We ran r2SCAN+rVV10 on an α-In2Se3-type monolayer of In2Se3 (at +1% biaxial strain, uniform polarization reversal at fixed lattice, starting with the fourfold metal below and sixfold above, s is the path length over all atoms) (remark: not checked against measurements) and found that its height of the middle anion above the metals' mean at s = 1.9 Å is 0.15 Å, its height of the middle anion above the metals' mean at s = 2.31 Å is 0.06 Å and its height of the middle anion above the metals' mean at s = 2.56 Å is 0.00 Å.